Task: estimate the r²SCAN result for WNiB (space group Pnma).
Answer: CIELAB lightness L* 79, redness (a*) 0.00, CIE b* 3 and CIELAB chroma 3

Task: estimate the r²SCAN result for Ag3Au4In (space group I4/mmm, tetragonal).
Answer: CIELAB lightness L* 90, redness (a*) 0.00, CIE b* 13 and CIELAB chroma 13

Q: What does r²SCAN give for La2IrAu3Al4 (space group P-4m2, tetragonal)?
A: The CIELAB lightness L* is 76, the redness (a*) is 0.00, the CIE b* is -1 and the CIELAB chroma is 1.

Q: What does r²SCAN give for PuRu2 (space group Fd-3m, cubic)?
A: The CIELAB lightness L* is 85, the redness (a*) is -1, the CIE b* is 4 and the CIELAB chroma is 4.

Task: estimate the r²SCAN result for Ca2PdZn4Ge3 (space group P-4m2, tetragonal).
Answer: CIELAB lightness L* 75, redness (a*) 0.00, CIE b* -4 and CIELAB chroma 4

Task: estimate the r²SCAN result for Sr2Ni3PtGe4 (space group P-4m2, tetragonal).
Answer: CIELAB lightness L* 77, redness (a*) 3, CIE b* 10 and CIELAB chroma 11

Task: estimate the r²SCAN result for ordered ZrGa0.5Al2.5 (space group Pbam, orthorhombic).
Answer: CIELAB lightness L* 73, redness (a*) 2, CIE b* -4 and CIELAB chroma 5

Task: estimate the r²SCAN result for Ca2Ag3InGe4 (space group P-4m2, tetragonal).
Answer: CIELAB lightness L* 74, redness (a*) 1, CIE b* -3 and CIELAB chroma 3

Q: What does r²SCAN give for SrIrAs (space group P213)?
A: The CIELAB lightness L* is 76, the redness (a*) is -7, the CIE b* is -1 and the CIELAB chroma is 7.

Q: What does r2SCAN+rVV10 give for Ba8Pd3Pt (space group R-3m)?
A: The CIELAB lightness L* is 73, the redness (a*) is -5, the CIE b* is 14 and the CIELAB chroma is 15.

Q: What does r²SCAN give for BaLa2In3 (space group P4/mmm)?
A: The CIELAB lightness L* is 83, the redness (a*) is -4, the CIE b* is 5 and the CIELAB chroma is 6.

Q: What does r²SCAN give for Ti6CrRh5 (space group Cmmm, orthorhombic)?
A: The CIELAB lightness L* is 81, the redness (a*) is -2, the CIE b* is 10 and the CIELAB chroma is 10.

Task: estimate the r²SCAN result for Pd3PtIn4 (space group R-3m).
Answer: CIELAB lightness L* 72, redness (a*) 1, CIE b* 0.00 and CIELAB chroma 1

Task: estimate the r²SCAN result for Mg3ZrIr4 (space group P4/mmm, tetragonal).
Answer: CIELAB lightness L* 81, redness (a*) -2, CIE b* 7 and CIELAB chroma 7

Q: What does r²SCAN give for DyMo6S8 (space group R-3)?
A: The CIELAB lightness L* is 73, the redness (a*) is -1, the CIE b* is 6 and the CIELAB chroma is 6.

Task: estimate the r²SCAN result for Ta4W5 (space group P-3m1, trigonal).
Answer: CIELAB lightness L* 79, redness (a*) 1, CIE b* 3 and CIELAB chroma 3